DFT results

1. aqueous [RhCl5(H2O)]²⁻ ion, singlet state, octahedral geometry: ωB97M-V/SMD//B3LYP-D4 with no outer waters smallest Rh–Cl Wiberg bond index (WBI) 0.44, maximum Rh–Cl Wiberg bond index 0.56, Wiberg bond order between Rh and coordinated water 0.24